[DFT-PBEsol] VSnO4(100) surface [Cmmm, no. 65], film thickness 13.0 Å: ionization energy = 6.6 eV
[DFT-PBEsol] LiAg2Ga(110) surface [Fm-3m, no. 225], film thickness 6.6 Å: mean distance to the nearest neighbour = 2.660 Å, distance between the film's outermost nuclei = 4.895 Å, shortest distance between two atoms = 2.599 Å